First-principles data

Calculations on a C atom (bonded to 2 H and 2 C; one of 2 alike) of intact adsorbed BuSH on pristine NiAl (110) facet (coverage 1.08 per nm²) with r2SCAN on r2SCAN+rVV10 geometries (remark: the hole is probably overscreened in this small cell) yield a Bader charge of C (with the core hole, counting its charge) of -1.07 e and an adsorbate's gain of Bader electrons with the core hole (which overstates the charge transfer) of 0.37.

Calculations on the gas-phase dissociation FeOBr2 → FeBr2 + O with ωB97M-V//ωB97X-D3(BJ) (remark: not checked against measurements; unsure, as CCSD(T) disagrees) yield a bond dissociation energy at 0 K of 1.87 eV.

Calculations on the reaction SiC* → C* + Si* on Si-terminated tetragonal WSi2(112) with RPBE//rev-vdW-DF2 (remark: not checked against measurements; the surface itself rearranges) yield a reaction energy (each species adsorbed separately) of 0.68 eV.

With HSE06 on r2SCAN geometries, we obtain for an O atom (bonded to 3 In; to 4 In without the defect; 2.70 Å from the defect) at an O vacancy (charge +2; the missing O was bonded to 4 In; nearest metals In at 1.8 Å, In at 2.2 Å, In at 2.2 Å, In at 2.8 Å and In at 3.6 Å) in In-Ga-Zn oxide (amorphous, 5:1:6 metal atomic ratio) (remark: such values missed their lab check; a learned potential made the glass; includes a lasting rearrangement of the glass) a quadrupole coupling C_Q of ¹⁷O of 4.96 MHz.

Calculations on an O atom (neighbours Ga at 1.92 Å (which has 5 O), In at 2.15 Å (4 O), In at 2.21 Å (5 O), In at 2.38 Å (6 O); 3.55 Å from the defect) at an O vacancy holding one H (charge 0; as H on metal; the missing O was bonded to 1 In and 2 Zn; nearest metals Zn at 1.8 Å, Zn at 1.8 Å, In at 2.6 Å, Ga at 3.3 Å and Ga at 3.7 Å) in In-Ga-Zn oxide (amorphous, 1:2:1 metal atomic ratio) with r²SCAN (remark: not checked against measurements; a learned potential made the glass; this form is never the stable one in HSE06) yield an isotropic ¹⁷O hyperfine coupling of -65.0 MHz, a principal ¹⁷O hyperfine value (smallest in size) of -48.0 MHz, a principal ¹⁷O hyperfine value (middle in size) of -48.0 MHz and a principal ¹⁷O hyperfine value (largest in size) of -98.0 MHz.

With transition-state theory on optB88-vdW//r2SCAN+rVV10, we obtain for RuO4 adsorbed on a full inhibitor layer of HCOOH (bound by HCOOH → CHO2* + ½ H2; 7.6 per nm²) on bare Ru(0001) surface (1.57 nm² cell, gas at 10 Pa) (remark: not checked against measurements; with estimated vibrations) a log10 of the equilibrium fractional coverage by the intact molecule, ignoring reactions (250 °C) of -1.6.

Calculations on single W atom on freestanding pristine monolayer InSe with r2SCAN+rVV10 (remark: not checked against measurements; a trap on the path costs more to leave) yield a barrier to pass through the sheet from where it lands of 0.16 eV.

With PBE0-D3(BJ)//ωB97X-D3(BJ), we obtain for the homogeneous gas-phase silylation step SiH3N(CH3)2 + SiHCl3 → SiH3SiCl3 + HN(CH3)2 (remark: not checked against measurements; DFT didn't confirm the whole path) a transition-state enthalpy at 298 K (relative to the separated reactants, singlet path, step 1 of 2) of 109.0 kJ/mol.

Calculations on the gas-phase reaction Sb(OiPr)3 → SbH(OiPr)2 + Me2CO with transition-state theory on ωB97M(2)//PBE0-D3(BJ) (remark: not checked against measurements) yield a log10 of the high-pressure rate constant in s⁻¹ (200 °C) of -6.4, a log10 of the high-pressure rate constant in s⁻¹ (300 °C) of -3.0 and a log10 of the high-pressure rate constant in s⁻¹ (400 °C) of -0.5.

With rev-vdW-DF2, we obtain for an ordered monolayer of the thiol C12H10S (R-SH → RS* + H*, R = biphenyl-4-yl, H* on a surface anion) on unmodified HfO2(-111) in the monoclinic phase (4.58 molecules per nm², 2 per cell) (remark: protons moved, so the layer isn't quite the equation's product) a mean number of bonds to the surface of 1.5 per molecule and a mean bond length from the molecule's S to the surface's Hf of 2.98 Å.

Calculations on an O atom (neighbours Ga at 1.86 Å (which has 4 O), Zn at 1.95 Å (4 O), In at 2.04 Å (5 O); 2.72 Å from the defect) at interstitial H (charge -1; as H on metal; nearest metals Ga at 1.7 Å, Zn at 1.7 Å, Zn at 3.4 Å, In at 3.6 Å and Zn at 3.6 Å) in reduced-density amorphous InGaZnO4 (ρ = 4.75 g cm⁻³) with LAK on r2SCAN geometries (remark: such values missed their lab check; a learned potential made the glass; usually not the lowest form at this charge) yield a quadrupole coupling C_Q of ¹⁷O of 4.35 MHz and a field-gradient asymmetry η of 0.54.

With r²SCAN, we obtain for the Σ3 (331)/(5 5 11)[1-10] asymmetric tilt grain boundary in diamond-cubic Si (remark: not checked against measurements) a grain boundary energy of 0.416 J/m² and an excess volume per area of 0.04 Å.

Calculations on a vacancy of O in rutile GeO2 (space group P42/mnm) (charge +1, spin 1/2, about C2v symmetry, nucleus: O with 3 Ge at 1.88 to 1.90 Å, 1.9 Å from the atom with the most spin, mean of 4 alike) with r2SCAN on HSE06 geometries (remark: this charge is never the stable one) yield a quadrupole coupling eQVzz/h of ¹⁷O of 7.86 MHz and a net spin on the atom (in its Voronoi cell) of 0.038 electrons.

With HSE06 on r2SCAN geometries, we obtain for a Ga atom (neighbours O at 1.86, 1.87, 1.88 and 1.92 Å; nearest metal Ga at 3.01 Å; 2.22 Å from the defect) at an O vacancy (charge +1; the missing O was bonded to 1 In and 3 Ga; nearest metals Ga at 1.9 Å, Ga at 2.2 Å, Ga at 2.3 Å, In at 2.5 Å and Ga at 3.4 Å) in a-In-Ga-O (cation ratio In:Ga = 1:5) (remark: a learned potential made the glass; this form is never the stable one in HSE06) a net s spin on the atom (in its PAW sphere) of 0.010 electrons, a net p spin on the atom (in its PAW sphere) of 0.010 electrons and a net d spin on the atom (in its PAW sphere) of 0.005 electrons.

Calculations on Ca+Ge co-substituted GaN in the zinc blende structure (cation site fractions: Ca 8.33%, Ge 8.33%) (stress-free, one quasi-random Ga40Ca4Ge4N48 cell) with LDA (remark: not checked against measurements) yield an energy relative to the wurtzite phase of 2.0 meV per formula unit.

With r2SCAN+rVV10, we obtain for the reaction F* + HfCl4 → Cl* + HfFCl3 on TiN(111) surface with 1 ML of F at the lattice positions of the next N layer (0.93 nm² cell) a Bader charge of the reacting F atom at the transition state of -0.77 e, a Bader charge of the reacting Hf atom at the transition state of 2.49 e and a Bader charge of the reacting Cl atom at the transition state of -0.65 e.

Calculations on one impact of a neutral 8 eV He atom on bare W(100) (incident along the normal, on a line that passes 1.46 Å from W at the top and 1.59 Å from W at the top, slab at 0 K, at the moment of the greatest force on the projectile) with r²SCAN (remark: not checked against measurements; one trajectory, not a mean) yield a potential energy (relative to the slab at rest and the projectile far away) of 6.34 eV.

Calculations on an isolated pair of neutral B and Ba atoms (lowest electronic state found, head-on collision, by centre-of-mass energy) with scalar-relativistic Hartree-Fock (remark: not checked against measurements) yield a distance of closest approach (at 1 eV) of 2.022 Å, a distance of closest approach (at 3 eV) of 1.814 Å, a distance of closest approach (at 10 eV) of 1.493 Å, a distance of closest approach (at 30 eV) of 1.202 Å, a distance of closest approach (at 100 eV) of 0.900 Å and a distance of closest approach (at 300 eV) of 0.640 Å.

With RPBE ΔSCF on r2SCAN+rVV10 geometries, we obtain for a surface Al atom (bonded to 6 Ru and 3 Al, and to Ti of the adsorbate; 0.1 Å below the adsorbate-free surface's top heavy atom; one of 2 alike) beside reacted TiCl4 (split into Cl3Ti (on Al and Ru) and Cl (on Al and Ru)) on pristine RuAl (110) facet (coverage 1.00 per nm²) (remark: its lab check passed, but had no case like this; its calibration, in a metal, may not carry over; other products may be lower) a core-level Al 2p3/2 binding energy (from the Fermi level, calibrated to one measured line) of 71.96 eV.

Calculations on the gas-phase dissociative ionization e⁻ + AlMe(NEtMe) → Al(NEtMe) + CH3⁺ + 2 e⁻ with ωB97M-V//ωB97X-D3(BJ) (remark: not checked against measurements) yield a thermochemical threshold energy at 0 K of 11.27 eV.

With PBEsol ΔSCF on r2SCAN+rVV10 geometries, we obtain for a C atom (in CH3; bonded to 3 H, and to Al of the surface) of reacted AlMe3 (split into C2H6Al (on Al and N) and CH3 (on Al)) on pristine AlN (10-10) facet (coverage 1.08 per nm²) (remark: its lab check passed, but had no case like this; other products may be lower) a core-level C 1s binding energy (from the vacuum level of the adsorbate-free surface, calibrated to one measured line) of 287.89 eV.

With r²SCAN, we obtain for AlB2-type LuB2 (space group P6/mmm, #191) (r2SCAN structure) a mean Fermi velocity of 7.61 ×10⁵ m/s.

Calculations on the reaction CH3N4⁺(aq) ⇌ CH2N4(aq) + H⁺(aq) (ligand, in any protonation state: tetrazolate) with ωB97M-V/SMD//B3LYP-D4 with no outer waters and a literature proton hydration energy (remark: this method missed its lab check; the method's mean absolute error on like measurements is 3.0 log units) yield a pKa at 25 °C of -7.9 and a standard Gibbs energy of reaction at 25 °C of -44.9 kJ/mol.

Calculations on amorphous Ta4N5 with one added Mo atom (relaxed from the largest voids, mean over sites) with PBEsol on r2SCAN geometries (remark: not checked against measurements; a learned potential made the glass; the glass settled further at some sites) yield a solution energy (against bulk Mo) of 0.64 eV.